[AM05] trigonal Sc3NiGa2Al3 in P31m, Hg atom occupying a Ga lattice site, 1 out of 6 (remark: doubtful: it includes the strain energy of another functional's geometry): energy of substitution = 0.72 eV
[PBEsol+U] rhombohedral CaPuO4(11-20) surface in R-3m, 7.7 Å slab: maximum site-projected spin moment = 2.730 μ_B
[DFT (PBEsol)] tetragonal WRu2Al in P4/mmm: mean density of states in a window of roughly ±0.2 eV centred on E_F = 0.556 states/eV per atom, mean carrier speed at the Fermi energy = 4.961 10⁵ m/s, G_VRH = 131.2 GPa, Young's modulus E in the Hill approximation = 338.9 GPa, C11 = 410.5 GPa, C12 = 177.6 GPa
[MS1] Zr5Te6 in P-3m1 (remark: doubtful: it includes the strain energy of another functional's geometry): formation energy = -0.96 eV per atom
[HISS] Rb2PdSSe in Cmc21, (100) surface, 7.4 Å film: conduction band minimum below the vacuum level = 1.54 eV
[r2SCAN meta-GGA] orthorhombic Pd3Te2(010) surface in Ibam, 21.9 Å slab: mean density of states in a window of roughly ±0.2 eV centred on E_F = 0.591 states/eV per atom
[DFT (PBEsol)] trigonal PtAu2 in P-3m1, neutral Pt vacancy, Pt-rich case, periodic cell with 27 atoms: energy of formation = 1.37 eV
[DFT (PBEsol)] enargite Cu3AsS4, Br atom occupying a S lattice site (site 2 of 3), 1 out of 16: mean density of states in a window of roughly ±0.4 eV centred on E_F = 0.356 states/eV per atom
[DFT (PBEsol)] triclinic Au5Ag2 in P-1: mean density of states in a window of roughly ±0.4 eV centred on E_F = 0.282 states/eV per atom
[r2SCAN+D3(BJ)-ATM] TiMoAl2 in Imm2, (010) surface, 8.4 Å film: work function Φ = 4.34 eV
[DFT (PBEsol)] Mg2IrCu3 in R-3m, neutral B interstitial, 24-atom cell: mean density of states in a window of roughly ±0.4 eV centred on E_F = 0.354 states/eV per atom
[MACE-MPA-0 (machine-learned potential)] orthorhombic Pb4CdTe5 in Immm: volume per atom = 34.0 A^3/atom
[DFT (PBEsol)] rhombohedral MgPb3S4 in R-3m: G_VRH = 31.89 GPa, Young's modulus E in the Hill approximation = 82.03 GPa, C11 = 98.14 GPa, C12 = 41.58 GPa, C13 = 49.27 GPa
[rMS-RPBEl] orthorhombic V6Mo5Ir in Immm, neutral Ir on the Mo site (site 2 of 3), supercell of 24 atoms: mean density of states in a window of roughly ±0.4 eV centred on E_F = 0.566 states/eV per atom
[DFT (PBEsol)] tetragonal WPt8 in I4/mmm, Pd atom occupying a Pt lattice site (next to 10 Pt and 2 W), 1 out of 24: energy of substitution = -0.04 eV
[DFT (PBEsol)] ZrOsAs in P-62m, (10-10) surface, 11.3 Å film: surface energy σ = 2.31 J m-2
[DFT-LDA] monoclinic Ni3Fe in Cm: mean density of states in a window of roughly ±0.4 eV centred on E_F = 1.114 states/eV per atom, spin polarization near the Fermi level = -59.10 %, maximum site-projected spin moment = 2.668 μ_B; vs experiment: Ni3Fe (phase not stated): ordered moment = 2.91 μB (for Fe)
[optB88-vdW] tetragonal Ru2RhAl3 in P4/mmm, neutral Ru vacancy, 24-site supercell, all Δμ = 0 relative to the elemental phases (remark: doubtful: it includes the strain energy of another functional's geometry): energy of formation = 1.14 eV
[HSE06 hybrid DFT] Ga2AlSb3 in P63mc, (10-10) surface, 3.7 Å film: conduction band minimum below the vacuum level = 3.51 eV
[HSE06 hybrid DFT] cubic Rh4Ni3PtGe4 in P-43m: bulk elastic modulus = 192 GPa
[DFT-LDA] TiCoPtCu in Pmmm, Cd substituting for Cu, 1 in 8: mean density of states in a window of roughly ±0.4 eV centred on E_F = 0.565 states/eV per atom
[r2SCAN meta-GGA] tetragonal CaPt2GeSi in P4/nmm, neutral Pt self-interstitial, 30-site supercell, all Δμ = 0 relative to the elemental phases: energy of formation = 0.95 eV
[BLYP] orthorhombic ScPdP(010) surface in Pnma, 7.6 Å slab: ionization energy = 3.90 eV
[r2SCAN meta-GGA] trigonal MgZn7S5Se3 in P3m1, Te atom occupying a S lattice site (site 5 of 5), 1 out of 15: energy of substitution = 1.12 eV